HfF4(-111), reaction Hf* + 4 F* + 4 CH4(g) → Hf vacancy + Hf(CH3)4(g) + 4 HF(g) at a top Hf atom (originally bonded to 6 F), 1.78 nm² cell by ωB97M-V//r2SCAN+rVV10 (remark: r2SCAN+rVV10 missed its lab check on which materials etch) => overall reaction energy per atom removed 12.53 eV
SnF4(001), reaction Sn* + 4 F* + 3 Hdmae(g) → Sn vacancy + SnF(dmae)3(g) + 3 HF(g) (dmae = 2-dimethylaminoethoxide) at a top Sn atom (originally bonded to 6 F), 1.65 nm² cell by ωB97M-V//r2SCAN+rVV10 (remark: r2SCAN+rVV10 missed its lab check on which materials etch) => overall reaction energy per atom removed 3.48 eV
defective α-AlF3(01-12) surface with one AlF3 added as an ad-unit, reaction Al* + 3 F* + Htfac(g) → AlF2(tfac)(g) + HF(g) (tfac = trifluoroacetylacetonate) at the added Al atom (originally bonded to 5 F), 1.92 nm² cell by ωB97M-V//r2SCAN+rVV10 (remark: r2SCAN+rVV10 missed its lab check on which materials etch) => overall reaction energy per atom removed 2.26 eV
bulk CoF2 [P42/mnm], etch reaction CoF2(s) + 2 Hhfac(g) → Co(hfac)2(g) + 2 HF(g) by r2SCAN+rVV10 (remark: another spin state is close in energy) => overall reaction energy per atom removed 1.34 eV
F-covered monoclinic ZrO2(-111), 18.0 F atoms/nm², reaction Zr* + 4 F* + PEt3(g) → Zr vacancy + ZrF4(PEt3)(g) at a top Zr atom (originally bonded to 6 F; already out on the surface, 6.4 Å from its lattice site), in a rebuilt form of the surface, 1.33 nm² cell by rev-vdW-DF2//r2SCAN+rVV10 (remark: not checked against measurements; the surface has many rebuilt forms, and lower ones may exist; the surface is metastable, as it has a lower form) => overall reaction energy per atom removed 1.17 eV
bulk SrF2 crystal [Fm-3m], etch reaction SrF2(s) + 2 CF3COOH(g) → Sr(CF3COO)2(g) + 2 HF(g) by ωB97M-V//r2SCAN+rVV10 (remark: only r2SCAN+rVV10 has a lab check's verdict) => overall reaction energy per atom removed 3.46 eV
CdF2(111), reaction Cd* + 2 F* + 2 C2H6(g) → Cd vacancy + Cd(C2H5)2(g) + 2 HF(g) at a top Cd atom (originally bonded to 7 F), 1.50 nm² cell by r2SCAN+rVV10 (remark: this method missed its lab check on which materials etch) => overall reaction energy per atom removed 6.50 eV
ZrF4 in the amorphous phase, reaction Zr* + 4 F* + 4 SiH4(g) → Zr vacancy + ZrH4(g) + 4 SiH3F(g) at a top Zr atom (originally bonded to 6 F), 1.39 nm² cell by RPBE//r2SCAN+rVV10 (remark: r2SCAN+rVV10 missed its lab check on which materials etch; one site of one small amorphous model) => overall reaction energy per atom removed 6.56 eV
CuCl(110), reaction Cu* + Cl* + PMe3(g) → Cu vacancy + CuCl(PMe3)(g) at a top Cu atom (originally bonded to 3 Cl), 1.60 nm² cell by ωB97M-V//r2SCAN+rVV10 (remark: not checked against measurements; the whole slab distorted, so it may not be the real surface) => overall reaction energy per atom removed 0.52 eV
YF3(010) with an extra YF3 formula unit, reaction Y* + 3 F* + 2 Sn(acac)2(g) → YF(acac)2(g) + 2 SnF(acac)(g) at the added Y atom (originally bonded to 6 F), 1.66 nm² cell by rev-vdW-DF2//r2SCAN+rVV10 (remark: r2SCAN+rVV10 missed its lab check on which materials etch) => overall reaction energy per atom removed 1.43 eV
fluorinated (110) face of rutile-phase SnO2 carrying 9.3 fluorine atoms per square nanometer, reaction Sn* + 4 F* + 2 CH3SH(g) → Sn vacancy + SnF2(SCH3)2(g) + 2 HF(g) at a top Sn atom (originally bonded to 5 O and 1 F), 1.29 nm² cell by RPBE//r2SCAN+rVV10 (remark: r2SCAN+rVV10 missed its lab check on which materials etch; sensitive to the slab's thickness) => overall reaction energy per atom removed 2.22 eV
ZnF2(110), reaction Zn* + 2 F* + 2 THF(g) → Zn vacancy + ZnF2(THF)2(g) at a top Zn atom (originally bonded to 5 F), 1.65 nm² cell by r2SCAN+rVV10 (remark: not checked against measurements) => overall reaction energy per atom removed 2.28 eV